Simulation summary

crystal, symmetry, system, theory, remark, result
Li2CdSnSe2Te2, #5, -, DFT-r2SCAN, -, atomic volume 29 Å³/atom
Zr2CrN, #164, -, DFT-HSE06, -, DOS within ~0.4 eV of EF 0.409 states/eV per atom; largest atomic spin magnetic moment 4.312 μ_B
CuAg2C3N3S3, Cm, -, DFT-PBEsol, -, calculated electronic band gap 2.0 eV
LaIrSiC, #129, -, DFT (LDA), -, formation energy from the elements -0.6 eV/atom
Ga2S2Te, I41md, +0.75% biaxial strain in the (110) plane, DFT-PBEsol, -, "lowest zone-center optical phonon frequency (negative if imaginary) 45.86 cm⁻¹; orientationally averaged electronic relative permittivity εr,∞ 6.735; directionally averaged long-wavelength refractive index 2.595"
HfV2Al4, #139, with the lattice vectors of HfV2Ga4, DFT-r2SCAN, -, mean nearest-neighbour (NN) spacing 2.569 Å; avg. NN distance at the Al site (9 neighbors) 2.653 Å
Sr3CaO4, #221, -, DFT-r2SCAN, -, atomic volume 16 Å³/atom
Cs2KRbAu4Se4, Imm2, -1% uniaxial strain along [100], DFT-PBEsol, -, "orientationally averaged electronic relative permittivity εr,∞ 4.927; directionally averaged long-wavelength refractive index 2.220"
Ti2HfMo2, #166, -, DFT-PBEsol, -, bulk resistivity at room temperature 52 micro-ohm cm
CaCuGaAl2, I4mm, -, PET-OMat-S (machine-learned potential), without LO-TO splitting, top zone-centre optical mode 286 cm⁻¹
LuSnSbO6, #149, -, DFT-PBEsol, -, C33 175.6 GPa; C44 90.49 GPa; isotropic Poisson ratio (VRH) 0.286; longitudinal wave speed cL in a polycrystal 5.911 km/s; aggregate shear-wave velocity VS 3.233 km/s; Debye temperature ΘD from the average sound velocity 459.9 K
KLi2BP2, I4/mmm, -, PET-OMat-S (machine-learned potential), -, arithmetic mean of the Voigt and Reuss shear moduli 10.44 GPa; Young's modulus E in the Hill approximation 27.98 GPa; C11 51.93 GPa; C12 9.70 GPa; C13 20.11 GPa; C33 62.35 GPa
Ga2AlN2P, #44, -, PET-OMat-S (machine-learned potential), -, atomic volume 14 Å³/atom
Mg2Pb2SnS5, #160, "ε_[0001] = +1.2%, uniaxial", DFT-PBEsol, -, atomic volume 22 Å³/atom
HfSSe, P3m1, -, vdW-DF2, -, atomic volume 26 Å³/atom
La2Zn2PSbO2, P4mm, +1.5% uniaxial strain along [100], GAM, without LO-TO splitting, top zone-centre optical mode 383 cm⁻¹
CaBiBO4, C2/m, -, DFT-r2SCAN, -, density 5.686 g/cc; mean nearest-neighbour (NN) spacing 1.715 Å; length of lattice vector a 10.58 Å; b 5.075 Å; unit-cell edge length c 7.558 Å; angle β between the conventional lattice vectors a and c 111.2 deg
MgZnSi2P4, #82, -, DD-r²SCANH+SOC, -, calculated electronic band gap 2.2 eV
ScInN2, #129, -, rSCAN, -, me* 0.35 m0
LiAg5Sb2O8, P-4, -, AM05, doubtful: the cell and its end members may not have kept one structure, ΔE_mix vs. P-43n Ag3SbO4 and P-43n Li3SbO4 3.569 meV/atom
Zr6NiGa2, #189, -, OFR2, -, formation energy from the elements -0.4 eV/atom
Te4Sb3AsBr4, #8, -, DFT (LDA), without LO-TO splitting, top zone-centre optical mode 201 cm⁻¹
Ga5Al2SbAs6, #160, "ε_[11-20] = +2%, uniaxial", DFT-HSE06, -, calculated minimum direct energy gap 0.440 eV; E(ε) − E(0) 3.504 meV/atom; axial stress under uniaxial loading (tensile positive) 2.314 GPa
BeCd3S4, #215, -, r²SCAN+D4, -, formation energy from the elements -0.9 eV/atom